Computed values

Q: What does dielectric-dependent range-separated hybrid r²SCAN give for O2 on the nitrogen site in freestanding monolayer h-BN?
A: The stable charge state at midgap Fermi level is -1 e, the maximum stable charge state is 1 e and the q_min (stable charge states) is -1 e.

Q: What does r²SCAN+rVV10 give for a single N-for-Se substitution in a freestanding 2H-WSe2 monolayer strained in plane to ε_xx = ε_yy = +4%?
A: The stable charge state at midgap Fermi level is 0.00 e.

Q: What does dielectric-dependent range-separated hybrid r²SCAN give for W_Mo–H_ad complex in free-standing monolayer 2H-MoS2?
A: The stable charge state at midgap Fermi level is 1 e, the maximum stable charge state is 1 e and the q_min (stable charge states) is -1 e.

Q: What does r²SCAN+rVV10 give for Cl on Se's site in free-standing monolayer WSSe (Janus 2H) (remark: a further charge may be stable)?
A: The stable charge state at midgap Fermi level is 1 e.

Task: estimate the r²SCAN+rVV10 result for intralayer Pt interstitial in free-standing monolayer 1T-PtSe2.
Answer: stable charge state at midgap Fermi level 0.00 e

Q: What does dielectric-dependent range-separated hybrid r²SCAN give for N on S's site in free-standing monolayer 1T-HfS2?
A: The stable charge state at midgap Fermi level is -1 e, the maximum stable charge state is 1 e and the q_min (stable charge states) is -1 e.

Task: estimate the r²SCAN+rVV10 result for the adsorbed Cl atom on suspended single-layer penta-PdSe2.
Answer: stable charge state at midgap Fermi level 0.00 e

Task: estimate the dielectric-dependent range-separated hybrid r²SCAN result for Sn on S's site in free-standing monolayer 2H-WS2.
Answer: stable charge state at midgap Fermi level 0.00 e, maximum stable charge state 1 e and q_min (stable charge states) -1 e

Q: What does dielectric-dependent range-separated hybrid r²SCAN give for Te on S's site in free-standing monolayer 1T-SnS2 (remark: a further charge may be stable)?
A: The stable charge state at midgap Fermi level is 0.00 e, the maximum stable charge state is 2 e and the q_min (stable charge states) is 0.00 e.

Q: What does dielectric-dependent range-separated hybrid r²SCAN give for the Sb adatom defect in free-standing monolayer MoTe2 (2H phase)?
A: The stable charge state at midgap Fermi level is 0.00 e, the maximum stable charge state is 1 e and the q_min (stable charge states) is -1 e.

Task: estimate the rev-vdW-DF2 result for In on Ga's site in free-standing monolayer GaS.
Answer: stable charge state at midgap Fermi level 0.00 e

Task: estimate the dielectric-dependent range-separated hybrid r²SCAN result for Br on Se's site in free-standing monolayer 1T-HfSe2.
Answer: stable charge state at midgap Fermi level 1 e, maximum stable charge state 1 e and q_min (stable charge states) 0.00 e